Calculated properties

Crystal; Symmetry; System; Functional; Theoretical band gap [eV]; measured
ZrTi2NiSi4; Pm; +4.5% shear strain between [100] and [010]; DFT (PBEsol); 0.0; -
Cd3Sn2MgO6; P4mm, tetragonal; -; vdW-DF-cx; 0.0; -
NbMo; Cmm2, orthorhombic; biaxially strained by -1.5% in the (001) plane, cell otherwise fixed; LAK; 0.0; -
spinel tritin tetranitride; -; -; PBE+D3; 0.6; band gap 1.6 eV (γ, spinel, direct, approximate)